Simulation summary

hydroxylated α-cristobalite SiO2(101) (4.9 OH/nm², single silanols), etch step (*O)3Si(NH2) + HF(g) + H2O(g) → (*O)3SiF + H2O(g) + NH3(g) (HF replacing NH2, with H2O as the proton's relay), A_cell = 1.63 nm²; HSE06-D3(BJ)//r2SCAN+rVV10 with a ωB97M-V cluster correction (remark: not checked against measurements; a proton is already shared or passed in the adsorbed state; other bonds change too); energy change on co-adsorbing the two unreacted molecules (negative means bound) -1.47 eV
NH2/NH-terminated β-Si3N4(0001) (6.0 NH2/nm², 6.0 NH/nm²), etch step (*N)2(*NH)SiF + HF(g) + H2O(g) → (*N)2SiF2···*NH2 + H2O(g) (HF adding across the Si-N back bond (to *NH), with H2O as the proton's relay; biaxially strained by -2%), A_cell = 1.44 nm²; HSE06-D3(BJ)//r2SCAN+rVV10 with a CCSD(T) cluster correction (remark: not checked against measurements); energy change on co-adsorbing the two unreacted molecules (negative means bound) -1.20 eV